DFT results

When a Ga dangling bond (backed by three As) near the interface of Al2O3 on In0.5Ga0.5As(110) (1.2 Å into the In0.5Ga0.5As from interface 1, the upper (110) face of In0.5Ga0.5As against Al2O3, total charge 0, reaction: Ga-H + H2O → Ga-OH + H2) is calculated with r2SCAN + transition-state theory with a kT/h prefactor (remark: one path at one site in one model; the products have a lower arrangement; not checked against measurements), the log10 of the ZPE-corrected reverse rate constant in s⁻¹ at 125 °C is 2.2 and the log10 of the ZPE-corrected reverse rate constant in s⁻¹ at 400 °C is 6.8.
When a Si dangling bond with mixed back-bonding (two O, one Si) near SiO₂-covered Si(111) (1.4 Å into the amorphous SiO2 from interface 1, total charge +1, reaction: Si-H + H in a bond of the channel → bare Si + H2) is calculated with HSE06 + transition-state theory with a kT/h prefactor (remark: one path at one site in one model; this method missed its lab check), the log10 of the ZPE-corrected reverse rate constant in s⁻¹ at 125 °C is 0.2 and the log10 of the ZPE-corrected reverse rate constant in s⁻¹ at 400 °C is 5.6.
When a missing O atom near the interface of noncrystalline Al₂O₃ with the β-Ga₂O₃(2̄01) surface (3.1 Å into the amorphous Al2O3 from interface 1, total charge +2, reaction: H in the O vacancy + H on a nearby anion → the vacancy + H2) is calculated with r2SCAN + transition-state theory with a kT/h prefactor (remark: one path at one site in one model; not checked against measurements), the log10 of the ZPE-corrected reverse rate constant in s⁻¹ at 125 °C is 9.8 and the log10 of the ZPE-corrected reverse rate constant in s⁻¹ at 400 °C is 11.3.
When an In dangling bond (backed by two As and two O) near the interface of Al2O3 on In-terminated InAs(001) (1.0 Å into the InAs from interface 1, the upper cation-terminated (001) face of InAs against Al2O3, total charge 0, reaction: In• + HF → In-F + H) is calculated with HSE06 + transition-state theory with a kT/h prefactor (remark: one path at one site in one model; the released atom ends up bonded, not free; an end point may not be fully relaxed; may include a change elsewhere in the stack; a carrier stays in the bands, so the reacting atoms have another charge; not checked against measurements), the log10 of the ZPE-corrected reverse rate constant in s⁻¹ at 125 °C is 9.8 and the log10 of the ZPE-corrected reverse rate constant in s⁻¹ at 400 °C is 11.3.